Within DFT-LDA, PdRu3Sc4 in I4/mmm (remark: doubtful: it includes the strain energy of another functional's geometry) is found to have a ΔE relative to the P4/mmm configuration of 1.155 meV per atom.
Ag9NiTa2 in I4/mmm (ordered, space group I4/mmm, 56% unlike pairs) was studied in MACE-MPA-0 (machine-learned potential), where its ΔE relative to the P4/mmm configuration equals -124.3 meV per atom.